- a Ti vacancy in a stack of monoclinic HfO2(010) between TiN(001) electrodes, 4.2 Å inside the electrode from interface 1, at a site bonded to 6 N, 9.4×10¹³ per cm²: r²SCAN (remark: one site in one model; only its sign was checked against measurements) electron Schottky barrier shift (positive if the effective work function rises) -0.01 eV